α-Al2O3 [No. 167], carbon-on-aluminum substitution next to a gallium-on-aluminum substitution, charge +1
functional: r2SCAN meta-GGA
remark: such values missed their lab check
initial-state O 1s core-level binding energy shift relative to the pristine crystal for an atom 1.1 Å from the defect center: 2.90 eV
initial-state O 1s core-level binding energy shift relative to the pristine crystal for an atom 1.7 Å from the defect center: -0.54 eV
initial-state O 1s core-level binding energy shift relative to the pristine crystal for an atom 2.0 Å from the defect center: 2.92 eV
initial-state O 1s core-level binding energy shift relative to the pristine crystal for an atom 2.1 Å from the defect center: 0.58 eV
initial-state O 1s core-level binding energy shift relative to the pristine crystal for an atom 2.6 Å from the defect center: -0.86 eV
initial-state O 1s BE shift vs. pristine bulk (one atom at 2.7 Å from the defect center, lower-valued of 2 distinct environments there): 0.56 eV

α-quartz SiO2, platinum interstitial, charge +2
functional: r2SCAN meta-GGA
remark: such values missed their lab check
initial-state O 1s core-level binding energy shift relative to the pristine crystal for an atom 3.3 Å from the defect center: 1.98 eV
initial-state O 1s core-level binding energy shift relative to the pristine crystal for an atom 3.4 Å from the defect center: 1.61 eV
initial-state O 1s core-level binding energy shift relative to the pristine crystal for an atom 3.6 Å from the defect center: 1.63 eV

monoclinic HfO2, magnesium-on-hafnium substitution next to a silicon-on-hafnium substitution, charge -2
functional: r2SCAN meta-GGA
remark: such values missed their lab check
initial-state O 1s BE shift vs. pristine bulk (one atom at 3.0 Å from the defect center, lower-valued of 2 distinct environments there): -0.89 eV
initial-state ΔEB(O 1s) w.r.t. perfect crystal (one atom at r = 3.0 Å from defect center, higher-valued of 2 site types at this r): 0.12 eV
initial-state O 1s core-level binding energy shift relative to the pristine crystal for an atom 3.3 Å from the defect center: -0.92 eV
initial-state O 1s core-level binding energy shift relative to the pristine crystal for an atom 3.6 Å from the defect center: -0.66 eV
initial-state O 1s core-level binding energy shift relative to the pristine crystal for an atom 3.7 Å from the defect center: -1.08 eV
initial-state O 1s core-level binding energy shift relative to the pristine crystal for an atom 4.3 Å from the defect center: -1.03 eV

monoclinic ZrO2 [No. 14], zirconium interstitial, charge +2
functional: r2SCAN meta-GGA
remark: such values missed their lab check
initial-state ΔEB(O 1s) w.r.t. perfect crystal (one atom at r = 2.5 Å from defect center, higher-valued of 2 site types at this r): 0.63 eV
initial-state O 1s core-level binding energy shift relative to the pristine crystal for an atom 3.2 Å from the defect center: 0.37 eV
initial-state O 1s core-level binding energy shift relative to the pristine crystal for an atom 3.4 Å from the defect center: 0.20 eV